Calculated properties

When trigonal ordered ZnS<sub>0.625</sub>Se<sub>0.375</sub> in P3m1, trigonal (ε_[1-100] = -2%, uniaxial) is calculated with HSE06@PBE, the calculated smallest valence-to-conduction band gap at the same k-point is 2.412 eV. When MgZnSe2 in P3m1 (-0.8% biaxial strain in the (0001) plane) is calculated with HSE06@PBE, the calculated smallest valence-to-conduction band gap at the same k-point is 2.674 eV. When ScIn2AlO6 in P-6m2 (on the lattice of ScGa2AlO6) is calculated with r²SCAN+rVV10, the calculated smallest valence-to-conduction band gap at the same k-point is 4.053 eV. When 8H-ZnS in P63mc (+1% biaxial strain in the (0001) plane) is calculated with HSE06@PBE, the calculated smallest valence-to-conduction band gap at the same k-point is 3.300 eV. Measurements on unstrained ZnS (8H, P63mc) find a band gap of 3.83 eV.